| crystal | space group | functional | n-type DOS effective mass [m_e] | 300 K effective density of conduction-band states NC [cm^-3] | spacing of the two lowest CBs [eV] | effective mass of a hole (m*h) [m_e] | effective hole mass for density of states calculations [m_e] | NV (300 K) [cm^-3] |
|---|---|---|---|---|---|---|---|---|
| rhombohedral BaSrAsBr | R3m | r2SCAN+rVV10 | 1.1 | 2.9e+19 | 1.86 | 3.2 | 8.2 | 5.9e+20 |
| monoclinic C₁₅H₁₅NO₃ | P2₁ | r2SCAN+rVV10 | 14 | 1.3e+21 | 0.00 | 17 | 11 | 9.8e+20 |
| orthorhombic Ca₃B₂N₄ | Pnnm | r²SCAN | 0.45 | 7.7e+18 | 0.80 | 1.1 | 1.1 | 3.1e+19 |
| orthorhombic RbMnO₄ | Pnma | r²SCAN | 5.6 | 3.4e+20 | 0.00 | 7.8 | 12 | 1e+21 |